formula	symmetry	system	method	remark	result
Hf2MoO6	Pbcn	temperature: 300	Boltzmann equation in r2SCAN+U	without scattering by spins	r2SCAN+U direction-averaged lattice thermal conductivity κL at 300 K 7.91 W/m·K; lowest directional κL at 300 K (r2SCAN+U, phonon BTE) 6.92 W/m·K; ratio of maximum to minimum directional lattice thermal conductivity at 300 K from the Boltzmann transport equation with r2SCAN+U 1.32
Cs2ZnTe2	Ibam	-	r2SCAN+rVV10	-	magnetic moment per atom 0.00 μB per atom